| Crystal | Symmetry | Functional | Remark | Mixing energy relative to Ti3MoCu2 and Ti3TaCu2 in the P4/mmm structure [meV per atom] |
|---|---|---|---|---|
| Ti6TaMoCu4 | I4/mmm | DFT (PBEsol) | doubtful: the cell and its end members may not have kept one structure | 22.75 |